DFT results

With r²SCAN, we obtain for substitutional S on the Si site at the coherent C54 TiSi2(001)/O-terminated α-quartz SiO2(0001) interface (most stable site, one solute atom per 0.59 nm², matched at 1:1 surface cells, rotated by 0.1°, SiO2 strained by -2.9% and -3.4%, with a the shortest axis and c the longest) (remark: an idealized interface, with no sites tried inside the SiO2) a distance from the S solute to the nearest Ti atom of 2.54 Å, a distance from the S solute to the nearest Si atom of 2.77 Å, a distance from the S solute to the nearest O atom of 3.35 Å, a Bader charge of solute S of -1.08 e and a volume of the Voronoi polyhedron around the S solute of 19.2 Å3.